Calculated properties

| Compound | Space group | System | lab value | Method | Remark | CBM effective mass [mₑ] |
|---|---|---|---|---|---|---|
| C3H9ClSi | P21/m | at 0.5 GPa | - | rVV10 | - | 0.53 |
| 1T-Sc₂CCl₂ | - | - | - | TASK | - | 0.64 |
| Sn3SiS4Se4 | P2/m | - | - | rev-vdW-DF2 | - | 0.34 |
| tetragonal MgHgZn₂S₄ | I-42m | - | - | GLLB-SC | - | 0.22 |
| rhombohedral Mg₂Zn₃Se₃Te₂ | R3m | - | - | r2SCAN meta-GGA | - | 0.15 |
| trigonal InAl₅P₂As₄ | P3m1 | external pressure of 0.5 GPa | - | DFT (PBEsol) | - | 0.34 |
| orthorhombic BaScAlO₄ | Imma | - | - | r2SCAN meta-GGA | - | 0.71 |
| tetragonal AgAuZnSiS₄ | I-4 | under biaxial strain of +2% in the (001) plane | - | optB88-vdW | - | 0.17 |
| triclinic PN₂F₅ | P1 | - | - | r2SCAN+D4 | doubtful | 2.89 |
| tetragonal SrPbW₂O₈ | I-4 | - | - | HSE06 hybrid DFT | doubtful: two programs disagree under PBEsol | 1.24 |
| trigonal Y₂Se₃ | P-3m1 | +2.25% [1-100]/[0001] shear strain | - | MN15-L | doubtful | 0.40 |
| PbBiAsO5 | P-1 | - | - | HSE06 hybrid DFT | - | 0.64 |
| tetragonal Sc₄GaN₅ | I-4m2 | - | - | OFR2 | doubtful | 0.92 |
| tetragonal BaSrCl₄ | P4/mmm | - | - | HSE06 hybrid DFT | - | 0.48 |
| monoclinic Cu₂CdSiS₂Se₂ | C2 | - | - | DFT-LDA | - | 0.10 |
| cubic Zr₃TiO₈ | P-43m | under biaxial strain of +1.2% in the (001) plane | - | HSE06 hybrid DFT | doubtful: two programs disagree under PBEsol | 2.43 |
| AlP | F-43m | on the lattice of AlAs | - | AM05 | - | 0.35 |
| monoclinic O | C2/m | - | - | r2SCAN meta-GGA | doubtful | 1.46 |
| 2H-GaAs | - | +5.4% [0001]/[1-100] shear strain | unstrained GaAs (phase not stated): electron mass 0.067 m_e (Γ minimum) | DFT-LDA | - | 0.03 |
| rhombohedral Pb₂Sn₂MgTe₅ | R3m | - | - | DFT (PBEsol) | doubtful: the gap is so narrow that the bands may be inverted | 0.13 |
| monoclinic C₁₀H₈ | P2₁/c | external pressure of 0.5 GPa | - | rVV10 | - | 3.19 |
| tetragonal TiO₂ | I4₁/a | at the lattice parameters of NbO₂ | unstrained TiO2 (anatase, I41/amd): electron mass 1 m_e (single crystal) | r2SCAN+D3(BJ) | - | 1.29 |
| monoclinic Mo₃S₂Se₄ | Cm | - | - | rev-vdW-DF2 | doubtful | 0.62 |
| monoclinic MgAg₂SiTeSe₃ | Cm | - | - | DFT (PBEsol) | - | 0.11 |
| monoclinic SOCl₂ | P2₁/c | external pressure of 2 GPa | - | rev-vdW-DF2 | doubtful | 1.90 |
| trigonal SrNiSO₆ | P312 | under biaxial strain of -0.5% in the (0001) plane | - | DFT (PBEsol) | - | 2.81 |
| Cs2Na2HgSb2 | R-3m | - | - | HLE16 | - | 0.56 |
| cubic InP | F-43m | +2.25% [001]/[110] shear strain | unstrained InP (zincblende, F-43m): electron mass 0.077 m_e (300 K) | DFT (PBEsol) | - | 0.05 |
| tetragonal CuBS₂ | I-42d | under biaxial strain of -1.6% in the (100) plane | - | DFT (PBEsol) | - | 0.43 |
| tetragonal Cs₂HAuCl₆ | I4/mmm | - | - | HSE06 hybrid DFT | - | 1.76 |
| trigonal SiP₂O₆F₂ | P-3 | under biaxial strain of -0.75% in the (0001) plane | - | DFT-LDA | - | 0.90 |
| monoclinic Cd₃Mg₂Se₃TeS | Cm | - | - | DFT (PBEsol) | - | 0.12 |